{"formula": "rhombohedral MgCN₂ (magnesium cyanamide)", "sg": "No. 166", "case": "(0001)-plane biaxial strain: +2%, cell clamped out of plane", "xc": "GW (G0W0@PBEsol)", "calculated minimum direct energy gap [eV]": 6.405}
{"formula": "TiCu3Al2", "sg": "P4/mmm", "xc": "WC", "net magnetic moment μ [μ_B/atom]": 0.1}